Computed values

- (10-10) trigonal TaMoN2 surface (space group P-3m1, no. 164), d_slab = 7.4 Å: DFT-PBE (remark: doubtful: it includes the strain energy of another functional's geometry) E_surf 2.08 J m⁻²